Computed values

1. Zn_Si near the a-SiO2/a-InGaZnO4 interface, 5.3 Å into the amorphous SiO2 from interface 1, at a site bonded to 4 O, Fermi level at the VBM of amorphous InGaZnO4, against hcp Zn and Si: r2SCAN (remark: one site in one model; not checked against measurements) E^f (q = 0) 8.89 eV, E^f (q = -1) 10.05 eV, E^f (q = -2) 11.98 eV
2. near-interface O_i at the Al0.25Ga0.75N(0001)/Al2O3 interface, 3.8 Å into the amorphous Al2O3 from interface 1, the Ga face, (0001), of Al0.25Ga0.75N against Al2O3, bonded to 2 Al + 1 O at charge 0, bonded to 3 Al at charge -2, Fermi level at the VBM of Al0.25Ga0.75N, against O2 molecules: HSE06 (remark: one site in one model; not checked against measurements) E^f (q = 0) 0.51 eV, E^f (q = -1) 2.24 eV, E^f (q = -2) 3.64 eV
3. Si vacancy near the interface of a pseudomorphically strained Si layer on Si0.75Ge0.25(001), 2.0 Å into the Si from interface 1, at a site bonded to 4 Si, Fermi level at the VBM of Si0.75Ge0.25, against Si: HISS (remark: one site in one model; a nearby site is lower; a lower state of another sort isn't counted; not checked against measurements) E^f (q = +2) 4.64 eV, E^f (q = +1) 4.53 eV, E^f (q = 0) 4.76 eV, E^f (q = -1) 5.41 eV
4. interstitial F in amorphous InGaZnO4 (cooled at 3 K/ps), at a site where it rests at charge -1 as a fluoride ion, with F bonded to Ga at 2.00 Å, Zn at 2.13 Å, In at 2.30 Å, Fermi level at the conduction band minimum, against ½F2: DD-PBE0 (remark: a learned potential made the glass; not checked against measurements; one site in one model; includes a lasting rearrangement of the glass) defect formation energy E^f[X^q] for q = -1 -3.79 eV
5. Sc_Al near the a-Al2O3/a-InGa3Zn2O8 interface, 0.1 Å into the amorphous InGa3Zn2O8 from interface 1, at a site bonded to 5 O, Fermi level at the VBM of amorphous InGa3Zn2O8, against hcp Sc and fcc Al: r2SCAN (remark: one site in one model; not checked against measurements) E^f (q = 0) -0.47 eV
6. Hf(HN(CH3)2)(N(CH3)2)(NH2) adsorbed on Hf/N-terminated HfN(100): optB88-vdW//rev-vdW-DF2 (remark: the same calculation in rev-vdW-DF2 missed its lab check) formation energy relative to Hf(s), CH4(g), NH3(g) and H2(g) -0.15 eV
7. CHCHCCHCHCO adsorbed on Rh(100): r2SCAN+rVV10//rev-vdW-DF2 (remark: the same calculation in rev-vdW-DF2 missed its lab check) reaction energy to form it from the gases CH4, H2O and H2 5.46 eV
8. AlH(CH3)/NiAl(110) (Al/Ni termination, Cp precoverage 3.7 nm⁻²), supercell area of 1.64 nm²: r2SCAN+rVV10//rev-vdW-DF2 (remark: the same calculation in rev-vdW-DF2 missed its lab check on clean surfaces) formation energy referenced to solid aluminum and CH4 gas -0.01 eV